DFT results

Compound; Case; Method; Remark; Valence band maximum below the vacuum level [eV]
MoSSe; sheet, -1% biaxial strain in its plane; GGA-PBEsol; doubtful; 5.40
Bi3SbTe6; atomically thin sheet; GGA-PBEsol; -; 5.24
ordered As2Se1.5S1.5; atomically thin sheet; HSE06@PBE; doubtful; 5.80
ordered Cd0.5Hg0.5Br2; atomically thin sheet; HSE06@PBE; -; 7.87
Al3TeSeS; sheet; GGA-PBEsol; -; 5.45
ordered In0.75Ga0.25Se; atomically thin sheet; MS2; doubtful; 6.18
GaAlTe2; sheet, -0.8% biaxial strain in its plane; PBE0@PBE; doubtful; 6.15
Cd2In2O5; atomically thin sheet; GGA-PBE; -; 7.70
AsSbSe2Te; sheet; PBE+D3; -; 5.19
ordered In0.5Ga0.5S; atomically thin sheet, +3% in-plane biaxial strain; r²SCAN; doubtful; 6.53
ordered Ge0.5Sn0.5Se2; atomically thin sheet, using the ZrSnSe4 cell parameters; WC; -; 6.02
Sn2GeSe6; sheet; HSE06; -; 6.43
dibismuth tritelluride; atomically thin sheet, +0.5% in-plane biaxial strain; MS2; -; 5.51
MoSeTe; atomically thin sheet; GGA-PBE; -; 5.02
HfPt2SSe5; sheet, +1% uniaxial strain along a shortest lattice vector; GGA-PBE; doubtful; 5.55
Sc2BiSbSe4Te2; sheet; GGA-PBE; doubtful; 4.53
GeBi2SeTe3; atomically thin sheet; GGA-PBE; doubtful; 5.16
BiSb5Se9; atomically thin sheet, uniaxial strain of +2.4% in the sheet plane, transverse to the shortest primitive vector, no Poisson relaxation; LAK; -; 5.57
MgPbO2; atomically thin sheet, +3% in-plane biaxial strain; PBE+D3; doubtful; 4.41
InS; sheet, -0.8% uniaxial strain in its plane, at right angles to a shortest lattice vector; r2SCAN+D4; -; 6.65
ReNbS2Te2; atomically thin sheet; r²SCAN; doubtful; 4.46
ZrSSe; sheet; GGA-PBE; -; 5.86
WMoS2Te2; atomically thin sheet; GGA-PBEsol; doubtful; 5.04
Ga2TeSe; sheet, +4.5% uniaxial strain along a shortest lattice vector; GGA-PBE; doubtful; 5.65